{"formula": "AgNbS2", "sg": "R3m", "xc": "r2SCAN+rVV10", "volume [Å³ per atom]": 18}
{"formula": "Bi₂O₂Se", "sg": "I4/mmm, tetragonal", "xc": "r2SCAN with the gap of HSE06, with independent particles", "film's extinction coefficient k at 248 nm": 2.60, "film's refractive index n at 248 nm": 2.96}
{"formula": "Al₂AsCuSe₂", "sg": "I4̄m2, tetragonal", "xc": "r2SCAN meta-GGA", "shear modulus [GPa]": 35, "Young's modulus [GPa]": 90}
{"formula": "Hf4AlC2", "sg": "Cmcm", "xc": "r2SCAN meta-GGA", "density [g/cm³]": 11.38, "energy above competing phases [meV/atom]": 69, "cohesive energy [eV/atom]": 7.06, "states at Fermi level [per eV per atom]": 0.39}
{"formula": "CdSb2O4", "sg": "P42/mbc", "case": "temperature: 900, bands: hse06, carriers: holes, doping: 19", "xc": "AMSET without the carriers' screening of phonons (r2SCAN's bands fitted to HSE06's, with spin-orbit coupling)", "Seebeck coefficient with 10¹⁹ holes per cm³ at 900 K by AMSET [μV/K]": 579, "peak power factor with holes at 900 K by AMSET [μW/(cm K²)]": 3.7, "peak power factor with holes at 900 K by AMSET along the best axis [μW/(cm K²)]": 4.1, "ratio of the best axis's peak power factor with holes at 900 K by AMSET to the worst axis's at that doping": 1.3, "peak figure of merit with holes at 900 K for an assumed lattice": 0.29}
{"formula": "WSi2N4", "sg": "R3m", "xc": "r2SCAN meta-GGA", "shear modulus [GPa]": 72, "Young's modulus [GPa]": 176}
{"formula": "Ca₈Cr₃O₂₄RhV₄", "sg": "P1̄, triclinic", "xc": "r2SCAN+U", "density [g/cm³]": 4.52, "energy above competing phases [meV/atom]": 60, "states at Fermi level [per eV per atom]": 0.06}
{"formula": "antiperovskite Ba₃OSn", "sg": "Pm3̄m, cubic", "case": "(211)-oriented surface", "xc": "r2SCAN+rVV10", "work function [eV]": 2.2}
{"formula": "hafnium rhodium nitride Hf₄RhN₂", "sg": "I4/mmm, tetragonal", "xc": "DFT (PBEsol)", "shear modulus [GPa]": 87, "Young's modulus [GPa]": 229}
{"formula": "Ag₃AsHg₂I₄", "sg": "I4̄m2, tetragonal", "xc": "r2SCAN meta-GGA", "density [g/cm³]": 6.18, "energy above competing phases [meV/atom]": 34, "cohesive energy [eV/atom]": 1.97}
{"formula": "hafnium zirconium boride HfZr₂B₆", "sg": "R3̄m, rhombohedral", "xc": "r2SCAN+rVV10", "density [g/cm³]": 7.77, "energy above competing phases [meV/atom]": 2, "cohesive energy [eV/atom]": 7.36, "states at Fermi level [per eV per atom]": 0.09}
{"formula": "strontium fluoride SrF₂", "sg": "P6₃/mmc, hexagonal", "xc": "HSE06+D3", "scattering efficiency of the strongest Raman line above 50 cm⁻¹ in HSE06 [10⁻⁹ per cm and steradian]": 11.5, "scattering efficiency of all the Raman lines above 50 cm⁻¹, longitudinal ones aside, in HSE06 [10⁻⁹ per cm and steradian]": 35.6, "share of the strongest Raman line in the spectrum's area, in HSE06 [%]": 32, "highest vibration at Γ, without the longitudinal shift, in HSE06 [cm⁻¹]": 449, "experiment": "SrF2 (fluorite, Fm-3m): highest zone-centre phonon = 383 cm⁻¹ (300 K)"}